ordered Sn<sub>0.5</sub>Si<sub>0.5</sub>O<sub>2</sub> (#216) by DFT-PBEsol -> enthalpy of formation -2.04 eV atom⁻¹
Pt<sub>3</sub>Zn<sub>3</sub>AlPb (#38) by LAK (remark: doubtful: it includes the strain energy of another functional's geometry) -> enthalpy of formation -0.34 eV atom⁻¹
Ba2LaTaO6 (P4/mmm) by AM05 -> enthalpy of formation -3.01 eV atom⁻¹
PbSi6C7 (R3m) by SevenNet-0 (machine-learned potential) -> enthalpy of formation 0.10 eV atom⁻¹